DFT results

HSE06 ΔSCF on r2SCAN+rVV10 geometries run on clean surface of HfO2 in the amorphous phase, C atom (in C2H5S; bonded to 2 H, C and S) of reacted EtSH (split into C2H5S (on Hf) and H (on O)), adsorbate coverage of 0.84 per nm² (remark: not checked against measurements; one small patch, and a learned potential made the glass; other products may be lower) finished: ΔBE(C 1s) relative to C bonded to 2 H, C and S in gaseous C2H5SH = -1.69 eV